Computed values

gas-phase dissociative ionization e⁻ + RuMe4 → RuMe3 + CH3⁺ + 2 e⁻ by ωB97M-V//ωB97X-D3(BJ) (remark: not checked against measurements) -> thermochemical threshold at 0 K 12.29 eV
bare C54-TiSi2(001), H2O adsorbed on a full inhibitor layer of (dimethylamino)trimethylsilane (bound by SiMe3(NMe2) → SiC3H9* + C2H6N*; 1.3 per nm²), 1.57 nm² cell by r²SCAN+rVV10 (remark: the slab has a lower form) -> Δμ per cell on adsorption (positive for positive end outward) 0.01 e Å, ΔΦ -0.01 eV, ΔZPE for adsorption 0.07 eV, ΔS_ads^harm at 250 °C, 1 bar -138 J/(mol K)
amorphous TiO2 with 4.1 OH per nm², MoCl5 adsorbed on a full inhibitor layer of acetylacetone (enol) (bound by Hacac + OH* → C5H7O2* + H2O; 2.0 per nm²), less one molecule per cell,, 1.46 nm² cell, gas at 10 Pa by transition-state theory on HSE06-D3(BJ)//r²SCAN+rVV10 (remark: not checked against measurements; one patch of a glass that a learned potential made; with estimated vibrations) -> log10(θ) at adsorption-desorption equilibrium for the intact molecule, 400 °C, reactions ignored -3.2
gas-phase ion-pair formation e⁻ + CoCp(N2) → CoCp⁻ + N2⁺ + e⁻ by ωB97M-V//ωB97X-D3(BJ) (remark: not checked against measurements; a structure keeps a stray imaginary mode) -> thermochemical threshold at 0 K 16.17 eV
SiH3N(CH3)2(ads) → N(CH3)2(ads) + SiH3(ads) on W(110) by harmonic transition-state theory on optB88-vdW//rev-vdW-DF2 (remark: the same calculation in rev-vdW-DF2 missed its lab check on barriers; it probably has a faster way to split) -> log10(k_f/s⁻¹) at 200 °C 8.9, log10(k_f/s⁻¹) at 300 °C 9.7, log10(k_f/s⁻¹) at 400 °C 10.3, lg(k_rev/s⁻¹) at 300 °C, site-normalised, unit coverages 7.2, base-10 logarithm of the reactive sticking coefficient at 300 °C 0.0
tBuNH2 adsorbed on Si(100)-(2×1), with one OH and one H on each dimer, and every OH on the same side of the row, molecular adsorption, coverage 0.85 nm⁻² by r²SCAN+rVV10 (remark: not checked against measurements) -> binding energy to the surface (negative if bound) -0.93 eV
oxidative addition reaction IrCl(CO)2 + SiH2Cl2 → Ir(SiH2Cl)Cl2(CO)2 in the gas phase by transition-state theory with Eckart tunneling on ωB97M-V//ωB97X-D3(BJ) (remark: this method missed its lab check on rates; overstated, as the saddle lies below the reactants; may be far slower at low pressure) -> log10(k_∞/cm³ molecule⁻¹ s⁻¹) at 100 °C -11.2, log10(k_∞/cm³ molecule⁻¹ s⁻¹) at 200 °C -12.1, log10(k_∞/cm³ molecule⁻¹ s⁻¹) at 300 °C -12.7, log10(k_∞/cm³ molecule⁻¹ s⁻¹) at 400 °C -13.1
dipolar dissociation (DD) channel e⁻ + WCl5(C2H4) → Cl⁻ + [WCl4(C2H4)]⁺ + e⁻ (gas phase) by PBE0-D3(BJ)//ωB97X-D3(BJ) (remark: not checked against measurements) -> thermochemical threshold at 0 K 6.98 eV